Calculated properties

DFT (PBEsol) gives the band of the antisymmetric Hf-Cl stretch of Cl bonded to Hf (one mode per cell) at the reacting site before the step O-HfCl3* + tBuOH → O-HfCl2(OtBu)* + HCl (earlier: HfCl4 binds at O-H and loses Cl as HCl) on Q³ α-cristobalite SiO2(101) surface (4.9 SiOH nm⁻²) (cell area 1.6 nm²) (remark: not checked against measurements; less sure, as it couples to atoms that were held; rough, from few k-points) an IR intensity per cell summed over both in-plane directions of 140 km/mol.